1. germanium dangling bond with three silicon neighbors near the interface between SiO$_2$ and relaxed Si$_{0.75}$Ge$_{0.25}$(001), 0.5 Å into the Si0.75Ge0.25 from interface 2, total charge 0, reaction: Ge• + H2O → Ge-OH + H: r²SCAN+rVV10 (remark: one path at one site in one model; the released atom ends up bonded, not free; the reactants have a lower arrangement; not checked against measurements) initial-state energy on the reaction path, measured from the bare neutral dangling bond and isolated H$_2$O -0.25 eV